Calculated properties

formula	space group	system	theory	remark	result
amorphous HfO2 between TiN(001) electrodes with 5.2 more O per nm²	-	Ti atom (bonded to 6 N at 1.74 to 2.55 Å; bonded to the added N; 0.3 Å outside the electrode's outer plane) at N on O's site (2.1 Å into the amorphous HfO2 from the electrode's outer plane) in a stack	LAK ΔSCF on r²SCAN geometries	atoms' shifts narrowly missed their lab check; one small model of the interface; the stack has a lower, rebuilt form	core-level Ti 2p binding-energy shift (relative to the same atom without the defect) -0.76 eV
anatase TiO2	I41/amd	vacancy of O, charge +2, atom: Ti with 5 O at 1.80 to 1.93 Å, 1.8 Å from the defect	PBEsol ΔSCF on r²SCAN geometries	such values missed their lab check, which had only other elements	core-level Ti 2p binding-energy shift (relative to the perfect crystal) -0.19 eV